Simulation summary

formula, method, remark, log10 of the forward rate constant in s⁻¹ at 200 °C, log10 of the forward rate constant in s⁻¹ at 300 °C, log10 of the forward rate constant in s⁻¹ at 400 °C, "log10(k_rev/s⁻¹) at 300 °C, per site at unit coverages"
elementary step CCHCHC(CH)CHC* + * → CCHCHC(C)CHC* + H* on Ru(0001), harmonic transition-state theory on optB88-vdW//rev-vdW-DF2, the same calculation in rev-vdW-DF2 missed its lab check on barriers, 11.2, 11.6, 12.0, 9.3